* AlPt3 (space group P4/mbm), point defect Ru_Al, 1 in 8: PBEsol density of states within about 0.4 eV of the Fermi level 0.713 states/eV per atom, spin polarisation near the Fermi level 4.08 %, net spin moment of the cell 3.226 μB, largest spin moment on one atom 1.650 μB
* Zr2MgN (space group R3m): PBEsol density of states within about 0.4 eV of the Fermi level 0.651 states/eV per atom
* Au5Cu (space group P4/mmm), (110) surface, 8.1 Å film: HSE06 work function 4.81 eV
* Rb2LiVS4 (space group Fddd), (010) surface, 16.3 Å film: HSE06 ionization potential 5.64 eV
* GaNi7As2 (space group I4/mmm), (100) slab, 7.2 Å film: PBEsol (remark: doubtful: the cells may differ in a second way, such as a distortion that only some of them made, so their differences needn't come from the stated change) work function 4.70 eV
* Al5P4Sb (space group Cm), (010) surface, 7.9 Å film: r²SCAN ionization potential 5.72 eV
* AgAu (space group Pmma), (001) slab, 10.0 Å film: PBEsol work function 5.06 eV
* Pd3Te2 (space group Cmcm), (110) slab, 11.1 Å film: r²SCAN mean distance to the nearest neighbour 2.634 Å, distance between the film's outermost nuclei 9.855 Å, shortest distance between two atoms 2.555 Å
* NiThSi (space group I4_1md), (100) slab, 8.1 Å film: r2SCAN+rVV10 work function 3.83 eV
* TlKSe2 (space group I4/mcm): WC volume 28.3 Å³ per atom
* Co2Pt2NiAl (space group P4mm), (110) surface, 3.8 Å film: PBEsol density of states within about 0.2 eV of the Fermi level 1.331 states/eV per atom, largest spin moment on one atom 2.025 μB
* Ca2Pd2Bi (space group C2/c): r²SCAN shortest distance between two atoms 2.688 Å
* GaNiTlF6 (space group P312), neutral point defect Tl_i, 27-atom cell, from the pure elements: WC (remark: doubtful: it includes the strain energy of another functional's geometry) defect formation energy 1.12 eV
* SnPtSe, film with its surfaces parallel to the (100) planes, about 9 Å thick, with Si for the outermost Sn: r²SCAN ionization potential 5.09 eV
* AlAu8Pd2 (space group C2/m), (100) slab, 13.8 Å film: r²SCAN work function 4.86 eV
* SnGaAg2Se4 (space group I-4), neutral point defect Ga_Sn, 40-atom cell, from the pure elements: PBEsol defect formation energy -0.96 eV
* Cu2PtRh (space group P4/mmm), point defect Ga_Pt, 1 in 8: LDA density of states within about 0.4 eV of the Fermi level 1.258 states/eV per atom
* MnYGe (space group P4/nmm): HSE06 density of states within about 0.2 eV of the Fermi level 0.309 states/eV per atom, spin polarisation near the Fermi level -38.30 %, largest spin moment on one atom 3.940 μB
* MgLa2Ge2 (space group P4/mbm), neutral La-on-Mg antisite, 30-atom cell, from the pure elements: vdW-DF (remark: doubtful: it includes the strain energy of another functional's geometry) defect formation energy 0.74 eV
* AlIn5 (space group Cmmm): rev-vdW-DF2 (remark: doubtful) density of states within about 0.4 eV of the Fermi level 0.476 states/eV per atom
* Pd3Fe (space group C2/m): r²SCAN lattice constant a 5.475 Å, lattice constant b 5.475 Å, lattice constant c 8.154 Å
* Ru2RhCo5 (space group P3m1): PBEsol (remark: doubtful) density of states within about 0.4 eV of the Fermi level 1.129 states/eV per atom, spin polarisation near the Fermi level -11.02 %, largest spin moment on one atom 1.774 μB
* ordered Al0.5Ga0.5 (space group Amm2), point defect Mg_Al (next to 8 Al and 2 Ga), 1 in 15: PBEsol density of states within about 0.4 eV of the Fermi level 0.384 states/eV per atom
* AuY2Mg (space group P4/mmm), (110) slab, 7.8 Å film: r2SCAN+D3(BJ)-ATM density of states within about 0.2 eV of the Fermi level 0.929 states/eV per atom
* Cr3Si-type SnMo3, point defect As_Sn, 25% As: PBEsol density of states within about 0.4 eV of the Fermi level 0.547 states/eV per atom
* TlCsO2 (space group R-3m), (11-20) slab, 5.3 Å film: MVS electron affinity 1.82 eV
* SnCu4Sc (space group F-43m), point defect Co_Cu, 1 in 16: GAM (remark: doubtful: it includes the strain energy of another functional's geometry) substitution energy -0.14 eV
* PbSn2S3 (space group P-3m1), (11-20) surface, 8.2 Å film: sX-LDA ionization potential 4.75 eV
* CaBa2S3 (space group P-3m1), point defect Sb_S (next to 3 Ba and 3 Ca), 1 in 12: BLYP net spin moment of the cell 0.995 μB, largest spin moment on one atom 0.266 μB
* In2GaP2Sb (space group I-4m2), (100) surface, 10.5 Å film: r²SCAN ionization potential 4.72 eV
* MoSeTe (space group P6_3mc): r2SCAN+rVV10 energy of formation -0.50 eV per atom
* SnAuScS2Se (space group Cmcm), point defect Br_Se, 1 in 6: LDA (remark: doubtful: it includes the strain energy of another functional's geometry) substitution energy -0.48 eV